Sc2InAlN4 [C2/m], -1.6% uniaxial strain along [100] / r2SCAN / min. optical phonon freq. at Γ (imag. as negative): 162.4 cm-1
Ta4WRe [P4/mmm] / PET-OMat-S (machine-learned potential) / min. optical phonon freq. at Γ (imag. as negative): 71.69 cm-1
ordered In₀.₅Ga₀.₅Te [#140], uniaxial ε_[100] = -1.5%, ε_⊥ = 0 / BEEF-vdW / min. optical phonon freq. at Γ (imag. as negative): -26.70 cm-1
Tl3H2Br [Immm], at 1.5 GPa / CHGNet 0.3.0 (machine-learned potential) / min. optical phonon freq. at Γ (imag. as negative): -45.06 cm-1
ordered InP₀.₂As₀.₈ [#119], (001) plane strained biaxially by +2.4% / SOGGA11 / min. optical phonon freq. at Γ (imag. as negative): 19.47 cm-1
NH4At [Imm2], +2% biaxial strain in the (001) plane / r2SCAN / min. optical phonon freq. at Γ (imag. as negative): -112.0 cm-1 / mean electronic dielectric constant ε_∞: 3.050 / polarization-averaged long-wavelength refractive index: 1.746
Cd4Se3Te [R3m] / Stillinger-Weber (force field) / min. optical phonon freq. at Γ (imag. as negative): 43.50 cm-1
BaMgAs₂ [#187] / SevenNet-0 (machine-learned potential) / min. optical phonon freq. at Γ (imag. as negative): 61.79 cm-1
SrCu₂SiAs [#107] / PET-OMAD-S (machine-learned potential) / min. optical phonon freq. at Γ (imag. as negative): 53.97 cm-1
D022 VAl3 [I4/mmm], -1.6% uniaxial strain along [100] / MACE-MPA-0 (machine-learned potential) / min. optical phonon freq. at Γ (imag. as negative): 196.7 cm-1
SrScAlTeSe₃ [#39] / PBEsol / min. optical phonon freq. at Γ (imag. as negative): 47.73 cm-1 / mean electronic dielectric constant ε_∞: 6.909 / polarization-averaged long-wavelength refractive index: 2.629
Ba₂ScO₃Cl [#129] / MACE-MPA-0 (machine-learned potential) / min. optical phonon freq. at Γ (imag. as negative): 42.00 cm-1
diarsenic triselenide (As₂Se₃) [#164], under an applied pressure of 2 GPa / r2SCAN+D3(BJ) / min. optical phonon freq. at Γ (imag. as negative): 70.46 cm-1
LaYTa2O8 [P2], +1.2% biaxial strain in the (001) plane / PBEsol / min. optical phonon freq. at Γ (imag. as negative): 95.83 cm-1 / mean electronic dielectric constant ε_∞: 4.708 / polarization-averaged long-wavelength refractive index: 2.170
Ir₅Al₄Ge [#123], uniaxial ε_[110] = +2%, ε_⊥ = 0 / PBEsol / min. optical phonon freq. at Γ (imag. as negative): 24.51 cm-1
pyrite palladium diselenide, under an applied pressure of 16 GPa / PBEsol / min. optical phonon freq. at Γ (imag. as negative): 46.53 cm-1